First-principles data

monoclinic HfO2 [P21/c], interstitial Rh, net spin 0 μB at charge +1 and 1 μB at charge 0 by HISS (remark: one charge is never the lowest (negative U); a lower electronic state was found; the host also self-traps holes; such barriers missed their lab check, and real ones can be far lower) → Marcus activation energy for hole capture by the defect in charge state 0 1.91 eV
Si (elemental silicon), substitutional Au (AuSi), μ_tot(q = 0) = 1 μB, μ_tot(q = -1) = 0 μB by HSE (remark: the spin is unsure; the carrier changes its orbital on the way; such barriers missed their lab check, and real ones can be far lower) → electron capture barrier from Marcus theory (initial charge state 0) 0.32 eV, Marcus activation energy for hole capture by the defect in charge state -1 0.44 eV